Simulation summary

- trigonal S3 Ta1 Te1 Zr1 (space group P3m1): PBE+D3(BJ) density of states within about 0.2 eV of the Fermi energy 0.810 states/eV per atom
- CoRu (space group R-3m): GGA-PBE (remark: not the ground state) density of states within about 0.2 eV of the Fermi energy 1.379 states/eV per atom, mean Fermi speed 4.079 10⁵ m/s
- orthorhombic Co1 Ge2 Ni1 (space group Pmc21), +3.38% shear strain between [100] and [010]: LDA density of states within about 0.2 eV of the Fermi energy 0.389 states/eV per atom
- Pt2GeSi (space group Pmc21), -1% biaxial strain in the (001) plane: LDA density of states within about 0.2 eV of the Fermi energy 0.236 states/eV per atom
- tetragonal Ba1 Cu1 O4 Sn1 (space group I4mm), at 2.5 GPa: PBE+D3(BJ) (remark: doubtful) density of states within about 0.2 eV of the Fermi energy 0.139 states/eV per atom
- CuAu-type LiBi: GGA-PBE density of states within about 0.2 eV of the Fermi energy 0.321 states/eV per atom, mean Fermi speed 13.15 10⁵ m/s
- cubic Al1 La2 O6 Ru1 (space group Fm-3m): LAK density of states within about 0.2 eV of the Fermi energy 0.337 states/eV per atom, spin polarisation of the electronic states near the Fermi level -99.82 %, largest local spin magnetic moment μ_spin 0.734 Bohr magnetons
- cubic Ga1 Li2 Pt1 (space group F-43m): vdW-DF-cx density of states within about 0.2 eV of the Fermi energy 0.347 states/eV per atom, mean Fermi speed 8.435 10⁵ m/s